Calculated properties

We ran r2SCAN+rVV10 on the reaction C3H9OSi* + H* → C3H10OSi at a full inhibitor layer of hexamethyldisilazane (bound by SiMe3(NHSiMe3) + H* → SiC3H9* + SiC3H11N; 2.8 per nm²) on OH-terminated amorphous SiO$_{2}$ (4.1 OH nm⁻²) (1.45 nm² supercell) (remark: one patch of a glass that a learned potential made; the slab has a lower form) and found that its length of the new O-Si bond in the product is 1.64 Å.
We ran RPBE//r2SCAN+rVV10 on the etch step *AlF + *F → AlF2(g) (the Al is an adatom, and takes F from the terrace) on Al(111) with 8.2 F/nm² on the terrace (1.10 nm² surface cell) (remark: not checked against measurements; other bonds change too; the initial surface has a lower form) and found that its reaction energy (to the adsorbed products, before desorption) is -1.73 eV.
When the band of the antisymmetric Sn-H stretch of SnH3 bonded to Si (2 modes per cell) at the reacting site after the step SnH4(g) → SnH3* + H* (at an adatom and the nearest rest atom (bare Si and bare Si)) on clean Si(111)-2×2 with adatoms (cell area 1.5 nm²) is calculated with r2SCAN+rVV10 (remark: not checked against measurements; this method's intensities are noisy on Si and Ge, and weak ones by twofold or more; the product may have lower forms), the infrared intensity (per cell, field normal to the surface) is 0.0 km/mol.
We ran HSE06 on r2SCAN geometries on an O atom (bonded to 2 In and 2 Zn; 3.82 Å from the defect) at interstitial H (charge -1; as a hydroxyl; nearest metals In at 2.3 Å, Zn at 2.3 Å, In at 2.4 Å, In at 2.5 Å and In at 2.9 Å) in a-InZnO (In:Zn = 2:1) (remark: such values missed their lab check; a learned potential made the glass; it may ionize in a larger cell; metals trap two of the electrons, and in HSE06 such forms are almost never as stable as charge +1; includes a lasting rearrangement of the glass) and found that its quadrupole coupling C_Q of ¹⁷O is 3.92 MHz.
We ran r2SCAN on a Ga atom (bonded to 4 O; 3.82 Å from the defect) at an O vacancy (charge +2; the missing O was bonded to 1 In, 1 Ga and 1 Zn; nearest metals Zn at 2.3 Å, Zn at 2.8 Å, Ga at 3.0 Å, Ga at 3.0 Å and In at 3.2 Å) in a-InGaZnO$_{4}$ (cooling rate 3 K/ps) (remark: not checked against measurements; a learned potential made the glass; without the cell's charged background, about 0.2 eV higher per unit of positive charge; with the core hole its sign may differ) and found that its initial-state Ga 1s binding-energy shift (relative to its element's mean in the defect-free film) is -0.08 eV and its initial-state Ga 1s binding-energy shift (relative to the same atom without the defect) is -0.05 eV.
When CH$_{2}$CNCH on Ir(111) is calculated with optB88-vdW//rev-vdW-DF2 (remark: the same calculation in rev-vdW-DF2 missed its lab check), the formation energy (against CH4(g), NH3(g) and H2(g)) is 3.54 eV.
When the gas-phase dissociative ionization e⁻ + Ta(iPr)Cl4 → TaCl4 + iPr⁺ + 2 e⁻ is calculated with ωB97M-V//ωB97X-D3(BJ) (remark: not checked against measurements), the thermochemical threshold energy at 0 K is 9.26 eV.
When the reaction O-H* + PH2(tBu) → O-PH(tBu)* + H2 (PH2(tBu) = (tert-butyl)phosphine) on OH-terminated amorphous Al$_{2}$O$_{3}$ (7.2 OH nm⁻²) (A = 1.11 nm², P = 10 Pa) is calculated with transition-state theory on ωB97M-V//r2SCAN+rVV10 (remark: r2SCAN+rVV10 missed its lab check on sticking probabilities; a lower path may exist; one patch of a glass that a learned potential made; the slab has a lower form; with estimated vibrations), the Arrhenius activation energy of the reaction from the adsorbed state (250 °C) is 2.56 eV, the log10 of the rate constant of the reaction from the adsorbed state in s⁻¹ (250 °C) is -13.0, the log10 of the reverse rate constant in s⁻¹ (250 °C) is -8.9 and the log10 of the reaction probability per collision (250 °C) is -22.2.
We ran HSE06 on Ti-site Cu in anatase TiO$_{2}$ (lowest-energy configuration for each charge state) (remark: an unsure charge correction; the supercell may bias an open shell's anisotropy; not checked against measurements) and found that its transition level above the valence band top at a hydrostatic volume change of +1.5% (-1/-2) is 1.585 eV, its transition level above the valence band top at +2% biaxial strain in the (001) plane (-1/-2) is 1.588 eV and its transition level above the valence band top at +1% strain under uniaxial stress along [100] (-1/-2) is 1.651 eV.
When 4H-SiC(0001), with one H on each top Si atom, after adsorbing 12.2 H per nm² (0.98 nm² surface cell) is calculated with r2SCAN+rVV10 (remark: a rebuilt layer, which a real surface needn't reach; on the hexagonally stacked one of this polytype's two terraces), the mean Bader charge before the modification (surface Si bonded to 1 H of the added atoms) is 2.89 e, the mean Bader charge after the modification (surface Si bonded to 1 H of the added atoms) is 2.88 e, the mean length of the intact back bonds to C before the modification (surface Si bonded to 1 H of the added atoms) is 1.885 Å and the mean length of the intact back bonds to C after the modification (surface Si bonded to 1 H of the added atoms) is 1.868 Å.
We ran CCSD(T)//ωB97X-D3(BJ) on the gas-phase dissociative ionization e⁻ + TiCl(OH) → TiCl⁺ + OH + 2 e⁻ (remark: not checked against measurements) and found that its thermochemical threshold energy at 0 K is 12.49 eV.
We ran transition-state theory on r2SCAN+rVV10 on bis(ethylcyclopentadienyl)ruthenium adsorbed on a full inhibitor layer of 1,2-ethanedithiol (bound by ethanedithiol → C2H5S2* + ½ H2; 3.2 per nm²), less one molecule per cell, on bare Ru(0001) (1.57 nm² cell, gas at 10 Pa) (remark: not checked against measurements; with estimated vibrations) and found that its log10 of the equilibrium fractional coverage by the intact molecule, ignoring reactions (250 °C) is -3.3.
We ran r2SCAN+rVV10 on rescaled rev-vdW-DF2 geometries on Ru-substituted Mo(110) (one host atom replaced in the top layer) (remark: the same calculation in rev-vdW-DF2 missed its lab check on pure metals) and found that its substitution energy (Ru taken from solid Ru, Mo returned to solid Mo) is -0.01 eV and its segregation energy (from the like site 4.4 Å deep, negative if this site is favored) is -0.63 eV.
When an O atom (bonded to 2 Ga and 2 Zn; 3.91 Å from the defect) at an O vacancy holding one H (charge -1; as H on metal; the missing O was bonded to 2 Ga and 1 Zn; nearest metals In at 1.8 Å, Zn at 2.1 Å, Ga at 2.7 Å, In at 3.0 Å and Ga at 3.1 Å) in a-In–Ga–Zn–O with cation ratio In:Ga:Zn = 1:1:2 is calculated with LAK on r2SCAN geometries (remark: such values missed their lab check; a learned potential made the glass; it may ionize in a larger cell; metals trap two of the electrons, and in HSE06 such forms are almost never as stable as charge +1), the quadrupole coupling C_Q of ¹⁷O is -1.44 MHz.
We ran r2SCAN+rVV10 on rescaled rev-vdW-DF2 geometries on Nb substituting for one Si atom at a depth of 3.1 Å in Si-terminated C54 TiSi$_{2}$(111) (c > b > a cell setting) (remark: the same calculation in rev-vdW-DF2 missed its lab check on pure metals; the clean surface is partly reconstructed) and found that its substitution energy (Nb taken from solid Nb, Si returned to solid Si) is 0.82 eV and its segregation energy (from the like site 4.4 Å deep, negative if this site is favored) is -0.62 eV.
When the reaction Mg(NMe2)* + Cl* → Mg vacancy + MgCl(NMe2)(g) at a top Mg atom (originally bonded to 5 Cl) on MgCl$_{2}$(10$\bar{1}$4) surface (1.56 nm² surface cell) is calculated with HSE06-D3(BJ)//r2SCAN+rVV10 (remark: not checked against measurements), the desorption energy of the etch product is 3.96 eV.
We ran LDA on P42/nmc tetragonal ZrO$_{2}$:(Al,F), Al on 12.5% of cation sites, F on 6.25% of anion sites (stress-free, Zr$_{28}$Al$_{4}$O$_{60}$F$_{4}$ SQS supercell, one configuration) (remark: the same calculation in r2SCAN+rVV10 missed its lab check; the tetragonal cell is distorted, and is tetragonal only on average) and found that its mean static permittivity (at fixed strain) is 35.3, its lowest principal static permittivity (at fixed strain) is 19.4, its middle principal static permittivity (at fixed strain) is 39.5 and its highest principal static permittivity (at fixed strain) is 47.0.
When Si–Si bond scission by OH⁻ in water for the silicon model cluster SiH$_{2}$(SiH$_{3}$)–SiH$_{3}$ (1 M etchant, 3 more waters treated explicitly, associative channel) is calculated with DLPNO-CCSD(T)/CBS//B3LYP-D4 plus ωB97M-V/SMD solvation (remark: this method missed its lab check; in ωB97M-V/SMD it lies below a neighboring minimum, so is no barrier from that side), the Gibbs energy of the third transition state relative to the separated reactants (H transfer, 25 °C) is 41.3 kJ/mol.
When hexafluoroacetylacetone (enol) adsorbed on amorphous HfO2 with 6.7 OH per nm² (molecularly adsorbed at 0.84 per nm²) is calculated with r2SCAN+rVV10 (remark: one small patch, and a learned potential made the glass; at best metastable, as a reacted form is lower in r2SCAN+rVV10; a bond of the surface opens), the shortest bond from adsorbate F to surface Hf is 2.46 Å, the shortest bond from adsorbate O to surface Hf is 2.17 Å, the shortest bond from adsorbate C to surface O is 1.39 Å, the largest change in C-C bond length on adsorption is 0.131 Å, the largest change in C-O bond length on adsorption is 0.124 Å and the largest change in C-F bond length on adsorption is 0.057 Å.
We ran r2SCAN+rVV10 on r2SCAN geometries on an extra Ru atom in amorphous Y2Si2O7 (charge +2, mean over cells) (remark: not checked against measurements; a learned potential made the glass) and found that its barrier to migrate 10 Å from its lowest site is 3.38 eV.
We ran r2SCAN with HSE06 band edges on interstitial Fe in Ge-I (remark: an unsure finite-size correction; a lower state may be missing; such peaks were too low in GaN; this method missed its lab check on levels) and found that its emission peak if radiative (hole capture at charge 0) is 0.34 eV.
When a (111) SrTiO$_{3}$/SrSnO$_{3}$ perovskite SL (2 and 2 cation planes in turn, stress-free, space group Pc, pseudocubic axes a ≤ b ≤ c) is calculated with PBEsol (remark: the same calculation in r2SCAN+rVV10 missed its lab check; omits the quantum motion that keeps real SrTiO3 non-polar), the soft-mode frequency along a is 102 cm-1, the soft-mode frequency along b is 85 cm-1, the soft-mode frequency along c is 85 cm-1, the soft-mode share of the ionic permittivity along a is 0.11, the soft-mode share of the ionic permittivity along b is 0.14 and the soft-mode share of the ionic permittivity along c is 0.14.
When the gas-phase dissociative electron attachment e⁻ + SeHMe → SeMe⁻ + H is calculated with r2SCAN-D4//ωB97X-D3(BJ) (remark: not checked against measurements), the thermochemical threshold energy at 0 K is 1.46 eV.
When the gas-phase proton-transfer reaction WCl$_{5}$ + HCOOH → W(HCOO)Cl$_{4}$ + HCl is calculated with ωB97X-D3(BJ), the reaction entropy at 298 K and 1 bar is -31.3 J/(mol K) and the zero-point contribution to the reaction enthalpy is -9.7 kJ/mol.